Computed values

crystal, symmetry, case, method, remark, result
L12 NiFe₃, -, -, DFT-PBEsol, -, a-axis lattice constant 3.501 Å; density 8.752 g cm⁻³; avg. NN distance r_NN 2.476 Å; shortest interatomic distance 2.476 Å
V₂Y₂O₇, "C2/m, monoclinic", "(110) surface, 10.7 Å slab", r²SCAN+D3(BJ), -, CBM depth below vacuum 2.8 eV
Te₃As₄, "R3̄m, rhombohedral", "neutral vacant arsenic site (6-fold site), 49-site supercell", HSEsol, doubtful, density of electronic states g(E) within roughly 0.4 eV on either side of the Fermi level 0.236 states/eV per atom
PtCaGeSi₂, "I4mm, tetragonal", "substitutional zinc on the germanium site, 1 of 9 replaced", HISS, -, density of electronic states g(E) within roughly 0.4 eV on either side of the Fermi level 0.227 states/eV per atom
NbS, "P3̄m1, trigonal", "substitutional carbon on the sulfur site, 1 of 18 replaced", DFT-HSE06, -, ΔE_sub 1.7 eV
ZnAs₂, "I4₁22, tetragonal", "neutral vacant zinc site, supercell of 24 atoms, under arsenic-rich conditions", DFT-r2SCAN, -, ΔE_f 1.7 eV
Ga₄AgIr₃La₂, "P4̄m2, tetragonal", "neutral vacant gallium site (site 3 of 3), 30-atom simulation cell, with respect to the elemental phases", DFT-HSE06, doubtful: it includes the strain energy of another functional's geometry, ΔE_f 1.5 eV
Cs₄SeSO₆, "P3m1, trigonal", -, DFT-HSE06, doubtful, directional harmonic mean hole mass ⟨1/m_h*⟩⁻¹ 3.718 m_0
ZrPd2O6, P-31m, "Ir substituting for Pd, 1 in 6", r²SCAN+D3(BJ)-ATM, -, ΔE_sub -0.7 eV
Ca2Pd3AgAs4, P-4m2, -, DFT-PBEsol, -, density of electronic states g(E) within roughly 0.4 eV on either side of the Fermi level 0.350 states/eV per atom
TiZrC₂, "R3̄m, rhombohedral", "(112̄0) surface, 6.4 Å slab", r²SCAN+rVV10, -, density of electronic states g(E) within roughly 0.2 eV on either side of the Fermi level 0.169 states/eV per atom
CuK₅Sb₂, "R3̄m, rhombohedral", "substitutional zinc on the copper site, 1 of 4 replaced", DFT-r2SCAN, -, a-axis lattice constant 5.977 Å; c-axis length 28.23 Å; average distance from the dopant site to its 2 nearest neighbors 2.513 Å; atomic volume change ΔΩ/Ω_0 1.728 %
Bi2O2Se, I4/mmm, "In substituting for Bi, 1 in 10", vdW-DF3-opt1, -, ΔE_sub 0.0 eV
Al₃Co₂Rh, "P4/mmm, tetragonal", "(110) surface, 6.1 Å slab", DFT-HSE06, doubtful, maximum site-projected spin moment 1.535 Bohr magnetons
Zn₄Hg₃Te₇, "P1, triclinic", "substitutional aluminum on the mercury site (site 1 of 3), 1 of 6 replaced", DFT-PBEsol, doubtful, ΔE_sub 0.2 eV
Al₂ZnNi₃, "P4/mmm, tetragonal", "(110) surface, 8.1 Å slab", DFT-PBEsol, -, surface energy σ 1.8 J m-2
InPd₃Hf₂, "P3̄m1, trigonal", "(101̄0) surface, 12.0 Å slab", DFT-r2SCAN, -, surface energy σ 1.6 J m-2
MoW₂TaAs₆, "Cm, monoclinic", -, DFT-HSE06, -, density of electronic states g(E) within roughly 0.4 eV on either side of the Fermi level 0.317 states/eV per atom
ZnRhZrMg, "F4̄3m, cubic", "(110) surface, 4.5 Å slab", r²SCAN-L, -, E_vac − E_F 3.7 eV
Sn₂RhCa, "Cmcm, orthorhombic", "(001) surface, 11.2 Å slab", DFT (LDA), -, E_vac − E_F 4.0 eV
SnAg₂Ba₂, -, "film, in (010) orientation,, film thickness ~13 Å, plane indexed on the ordered lattice, Cu replacing the outermost Ag atoms", DFT-PBEsol, -, density of electronic states g(E) within roughly 0.2 eV on either side of the Fermi level 0.440 states/eV per atom
TiSrO₃, "P2₁/m, monoclinic", "(010) surface, 7.7 Å slab", SCAN, doubtful: it includes the strain energy of another functional's geometry, surface energy σ 0.9 J m-2
In₅Pt₁₁, "P2/m, monoclinic", "neutral platinum-on-indium antisite (next to 12 Pt), supercell of 32 atoms, under platinum-rich conditions", PET-OMat-S (machine-learned potential), -, ΔE_f 0.5 eV
BaPd2Au, R-3m, "(10-10) surface, 6.7 Å film", DFT-PBEsol, -, E_vac − E_F 3.4 eV